Calculated properties

Task: estimate the HSE06 result for interstitial Br (Br$_{\mathrm{i}}$) diffusion in rhombohedral lanthanum aluminate (path: the lowest for long-range travel, charge -1) (remark: rough, as the host's stress is far from linear; a rival form or path lies close; an unconfirmed saddle; not checked against measurements).
Answer: pressure derivative of the migration barrier, dE_m/dP 0.8 Å3, dE_m/dε for in-plane biaxial strain, (001) plane (ε > 0 in tension) 7 meV/%, (∂E$_{m}$/∂ε)_min over orientations, uniaxial stress along [100], tension positive -57 meV/% and max. dE_m/dε over orientations (uniaxial stress ∥ [100], tensile ε > 0) 37 meV/%

Q: What does r²SCAN ΔSCF on r²SCAN+rVV10 geometries give for an F atom (bonded to 2 W of the surface; one of 2 alike) of reacted SF4 (split into S (on W) and 4 × F (on W)) on bare W(110) (coverage 0.88 per nm²) (remark: not checked against measurements; other products may be lower)?
A: The ΔE$_{B}$(F 1s) + Φ(adsorbate-free surface), relative to the average over 4 F bonded to S in gaseous SF$_{4}$ is -4.58 eV, the initial-state part of the F 1s shift (relative to F bonded to S in gaseous SF4, a mean over 4 such atoms, after adding the adsorbate-free surface's work function) is -0.94 eV and the final-state (screening) part of the F 1s shift (relative to F bonded to S in gaseous SF4, a mean over 4 such atoms, after adding the adsorbate-free surface's work function) is -3.64 eV.

Task: estimate the rev-vdW-DF2 result for c-[CCCHCHCH]* → CCHCHCHC* on Ir(100).
Answer: length of the breaking C-C bond at the TS 2.06 Å, modulus of the imaginary harmonic frequency of the transition structure on a rigid slab 558 cm^-1, net atomic Bader charges summed over the adsorbate in the transition state -0.40 e and zero-point energy contribution to the forward activation barrier -0.08 eV

Task: estimate the r²SCAN on r²SCAN+rVV10 geometries result for the reaction Si-N + CH3OH → Si-OCH3 + H-N of one molecule with one Si-N bond in Si$_{2}$N$_{2}$O in the amorphous state (attack at Si bearing 1 O and 3 N, one 1.69 Å bond chosen as representative, leaving N attached to 3 Si with its other bonds 90° and 156° from it) (remark: the same calculation in r2SCAN+rVV10 missed its lab check on reaction energies; a learned potential made the glass; other bonds change too; the attacked bond doesn't fully break).
Answer: E(product) − E(empty glass) − E(free molecule) 3.15 eV

Task: estimate the r²SCAN result for Se on Si's site at the 90° Shockley partial in Si (Fd-3m) (Burgers vector 1/6⟨112⟩, line along ⟨110⟩, glide plane (111), core structure: glide set, with the double-period reconstruction, one defect per 15.4 Å of line) (remark: this method missed its lab check).
Answer: E$_{b}$ to the dislocation (E$_{b}$ > 0 attractive), E$_{F}$ at midgap, q$_{core}$ = 0, q$_{bulk}$ = +1 0.85 eV, segregation energy to the dislocation for charge state +2, sign chosen so that positive means attraction 0.41 eV, segregation energy to the dislocation for charge state +1, sign chosen so that positive means attraction 0.67 eV and segregation energy to the dislocation for charge state 0, sign chosen so that positive means attraction 1.04 eV

Q: What does rev-vdW-DF2//r²SCAN+rVV10 give for the reaction Y* + 3 F* + SiH4(g) → Y vacancy + YHF2(g) + SiH3F(g) at a top Y atom (originally bonded to 3 O and 3 F) on F-terminated bixbyite Y$_{2}$O$_{3}$(111) (3.1 F nm⁻²) (surface unit cell of 1.94 nm²) (remark: r2SCAN+rVV10 missed its lab check on which materials etch)?
A: The ΔE$_{overall}$ per atom removed is 9.12 eV.

Task: estimate the rev-vdW-DF2//r²SCAN+rVV10 result for the reaction O-H* + Si2Cl6 → O-Si(SiCl3)Cl2* + HCl (first ligand exchange; SiCl3 = trichlorosilyl) on Ge(100)-(2×1), with one OH and one H on each dimer, and every OH on the same side of the row (1.28 nm² cell) (remark: not checked against measurements).
Answer: ΔE$_{ads}$ before reaction (negative if bound) -0.75 eV, energy of the separated products relative to the separated reactants -0.60 eV, reaction energy excluding product desorption (separated reactants to adsorbed products) -0.90 eV and desorption energy of the gaseous product 0.30 eV

Q: What does DD-PBE0 on HSE06 geometries give for a substitutional Y impurity at the Hf site neighboring a substitutional Sc impurity at the Hf site in HZO (Pc, monoclinic) (polar orthorhombic phase, Hf and Zr in alternate (001) planes, charge -1, spin 1/2, about C1 symmetry, nucleus: Zr with 7 O at 2.04 to 2.24 Å, 2.14 Å from the atom with the most spin) (remark: this charge is never the stable one; the isotropic part lacks core polarization)?
A: The ⁹¹Zr anisotropic hyperfine coupling constant b (A∥ = a + 2b) is 0.35 MHz.